Calculated properties

Task: estimate the r²SCAN + spin-orbit coupling result for SnGeS₃ in P2₁/c.
Answer: valence spin splitting 0.00 meV, valence spin splitting coefficient α 0.00 eV Å, conduction spin splitting 0.00 meV and conduction spin splitting coefficient α 0.00 eV Å

Q: What does r²SCAN give for PuAgSn in P6₃/mmc?
A: The volume is 23.6 Å³ per atom.

Task: estimate the r²SCAN result for LaPtAl₃ in Pnma.
Answer: colour CIELAB (L*) 77, colour CIELAB (a*) 1, colour CIELAB (b*) -1 and colour CIELAB (C*) 2

Q: What does r²SCAN give for Y₃Ag₃TeS₈ in R3̄m?
A: The bulk modulus is 60 GPa.